First-principles data

Compound & Symmetry & Case & Method & Remark & Result & lab value \\
\hline
GeSi$_{9}$ & R3m, rhombohedral & - & the study of doping limits (r²SCAN, against HSE06's band edges) & - & VBM-referenced Fermi energy at the hole-doping limit -1.37 eV; n-type doping limit (E$_{CBM}$ − E$_{F}$) -1.53 eV & - \\
Mo$_{4}$CrGe$_{3}$ (101) & I4/mcm, tetragonal & - & r²SCAN & - & vacuum work function 4.43 eV & - \\
Pb2TeO5 & C2/c & - & r²SCAN+rVV10 & - & bulk modulus B$_{0}$ 88 GPa & - \\
BaCuO$_{2}$ (barium cuprate) & P4$_{2}$/mmc, tetragonal & - & r²SCAN+U, at 300 K with vibrations & - & vibrationally corrected r²SCAN+U equilibrium volume at 300 K 15.31 Å³/atom & - \\
Pt$_{3}$CuAg$_{2}$ (01$\bar{1}$1) & P$\bar{3}$m1, trigonal & - & r²SCAN+rVV10 & - & surface formation energy 1.89 J m-2 & - \\
Ag2HgSnTe4 & P-42m & - & r²SCAN+rVV10 & - & ρ 6.51 g/cm3; decomposition energy ΔE$_{d}$ (compound minus competing phases) 29 meV atom⁻¹; E$_{coh}$ 2.70 eV atom⁻¹; DOS at the Fermi level 0.08 per eV per atom & - \\
LiHgCd$_{3}$InTe$_{2}$Se$_{4}$ & P$\bar{4}$2$_{1}$m, tetragonal & - & r²SCAN & - & ρ 5.64 g/cm3; decomposition energy ΔE$_{d}$ (compound minus competing phases) 48 meV atom⁻¹; E$_{coh}$ 2.54 eV atom⁻¹ & - \\
Rb$_{2}$HgH$_{4}$ (010) & Fddd, orthorhombic & - & r²SCAN & - & ionization potential 4.97 eV & - \\
SrLa$_{23}$V$_{7}$BO$_{48}$ & Pm, monoclinic & - & HSE06 & - & ρ 5.81 g/cm3; decomposition energy ΔE$_{d}$ (compound minus competing phases) 66 meV atom⁻¹ & - \\
BaPtI & Pnma, orthorhombic & - & r²SCAN+rVV10 & - & bulk modulus B$_{0}$ 36 GPa & - \\
B3 beryllium telluride & - & H interstitial (H$_{i}$) & the study of a defect (r²SCAN, against HSE06's band edges) & - & defect formation energy at mid-gap under the most favorable growth conditions 1.95 eV & - \\
Pt3Ge2 & Pnma & - & r²SCAN & - & equilibrium crystal shape (ECS) elongation 1.15; ECS flatness 1.27; Wulff area ratio A$_{hkl}$/A$_{total}$ for the dominant form 23 %; mean specific surface energy of the Wulff polyhedron 1.21 J m-2; E$_{form}$ (5 nm NP) -0.283 eV atom⁻¹; sphericity Ψ of the equilibrium particle shape 0.93 & - \\
CaPbCdF$_{6}$ & P4/nmm, tetragonal & - & G0W0@r²SCAN (with r²SCAN's spin-orbit coupling added) & - & calculated spin-orbit-corrected G0W0 minimum direct gap 6.05 eV; calculated ΔE$_{g}$ (direct minus fundamental, SOC-corrected G0W0) 0.33 eV & - \\
TiO$_{2}$ (titania) & C2/m, monoclinic & - & G0W0@r²SCAN & - & calculated G0W0 band gap 4.22 eV & TiO2 (phase not stated): band gap 3.03 eV (0 K) \\
Fe$_{6}$GaSb$_{3}$ & P4/mmm, tetragonal & - & r²SCAN & with spin-orbit coupling & decomposition energy ΔE$_{d}$ (compound minus competing phases) 152 meV atom⁻¹ & - \\
TaGeSb & P4/nmm, tetragonal & - & r²SCAN & - & modulus of elasticity in shear 90 GPa; Young's modulus 221 GPa & - \\
V$_{12}$Re$_{3}$Tc & Cmmm, orthorhombic & - & r²SCAN & - & net spin moment 0.00 μB per atom & - \\
Sc$_{2}$SnS$_{4}$ & Pnma, orthorhombic & - & G0W0 with spin-orbit coupling & - & calculated energy band gap 1.96 eV & - \\
Ni$_{15}$CrSi$_{8}$O$_{32}$ & C2/m, monoclinic & - & r²SCAN+U & - & highest magnetic moment on any atom 3.14 μB; saturation magnetic polarisation J$_{s}$ 0.04 T; magnetic energy difference ΔE = E$_{other}$ − E$_{FM}$ (lowest-energy other order) -2.3 meV per magnetic atom & - \\
NiPd4Pt8Al & R-3m & (0001) surface & r²SCAN & - & vacuum work function 5.12 eV & - \\
LiC$_{2}$ (10$\bar{1}$0) & P6/mmm, hexagonal & - & r²SCAN & - & surface formation energy 0.11 J m-2 & - \\
InGaTe2 & Pbca & - & r²SCAN & - & formation energy from the elements -0.45 eV atom⁻¹ & - \\
Ba2ZnO2Te & P4/mmm & - & HSEsol & - & cell volume per atom 21.3 Å³/atom & - \\
ScCuSi & P6$_{3}$/mmc, hexagonal & - & r²SCAN & - & cell volume per atom 15.9 Å³/atom & - \\